Simulation summary

SiOCH, modeled as methylated amorphous SiO$_{2}$ with 2.8 Si-CH$_{3}$ and 1.4 OH per nm², reaction C-H* + RuO4 → C-(RuO4·H)* at a full inhibitor layer of butanoic acid (bound by nPrCOOH + OH* → C4H7O2* + H2O; 0.7 per nm²), in-plane cell area 1.45 nm² by r2SCAN+rVV10 (remark: not checked against measurements; one patch of a glass that a learned potential made; the slab may have a lower form) → E$_{TS}$ − E(separated reactants) 0.81 eV, barrier height measured from the adsorbed state 1.28 eV, transition-state destabilization by the inhibitor (positive if raised), inhibited minus uninhibited surface at their respective best sites 0.03 eV, energy change of reaction from isolated reactants to adsorbed products -0.92 eV